DFT results

MgAl₂SiP₄ (010) (Pmn2₁, #31), against: water | r2SCAN+rVV10 (remark: about 0.3 eV less on a face of like energy) | ionization potential (semilocal DFT): 5.75 eV | semilocal electron affinity χ = E_vac − EC: 3.77 eV